Calculated properties

Sc3Ni2Ga (No. 123), point defect Mn_Ni, 1 in 8; MACE-MPA-0 (machine-learned potential); substitution energy 1.1 eV
VSiTe (P4/nmm), Se substituting for Te, 1 in 8; r²SCAN+D3(BJ); substitution energy -0.5 eV
perovskite zinc metagermanate (No. 62), point defect In_Ge, 1 in 8; mBEEF (remark: doubtful: it includes the strain energy of another functional's geometry); substitution energy 2.4 eV
In2AlSb3 (No. 1), point defect Se_Sb (next to 3 Al, 1 In and 2 Sb), 1 in 18; WC (remark: doubtful: it includes the strain energy of another functional's geometry); substitution energy -0.6 eV
Bi3InTe6 (Cm), Zr substituting for Bi (site 3 of 3), 1 in 9; MS0 (remark: doubtful: it includes the strain energy of another functional's geometry); substitution energy -1.4 eV
SrSi2-type barium disilicide, point defect S_Si, 1 in 32; hybrid DFT (HSE06) (remark: doubtful: it includes the strain energy of another functional's geometry); substitution energy -0.6 eV
SrSn5Te6 (No. 12), point defect Al_Sn (site 3 of 3), 1 in 15; DFT (r2SCAN) (remark: doubtful); substitution energy 0.5 eV
Ag2O3 (silver(III) oxide) (No. 43), point defect Sc_Ag, 1 in 12; DFT (PBEsol); substitution energy -8.3 eV
MoSi2-type Ti2Pd, point defect Na_Ti, 1 in 18; r²SCAN+SOC (remark: doubtful); substitution energy 2.8 eV
Ba2ZrSnO6 (I4/mmm), S substituting for O, 1 in 18; r²SCAN+D3(BJ); substitution energy 3.8 eV
BaO6Cl2 (Fdd2), S substituting for O (site 2 of 3), 1 in 24; hybrid DFT (HSE06) (remark: doubtful); substitution energy 2.4 eV
SnS2 (C2/m), Te substituting for S, 1 in 24; rVV10; substitution energy 0.6 eV
BiRhF6 (No. 148), point defect Hf_Bi, 1 in 4; MS-B86bl (remark: doubtful: it includes the strain energy of another functional's geometry); substitution energy -5.8 eV
ZrGeO4 (zirconium germanate) (No. 88), point defect Sc_Ge, 1 in 8; SevenNet-l3i5 (machine-learned potential); substitution energy -3.0 eV
AuO (I41/a), S substituting for O, 1 in 16; DFT-LDA (remark: doubtful: it includes the strain energy of another functional's geometry); substitution energy 0.4 eV
Ta2S3 (No. 182), point defect Hf_Ta (site 1 of 3), 1 in 24; DFT (PBEsol); substitution energy -1.0 eV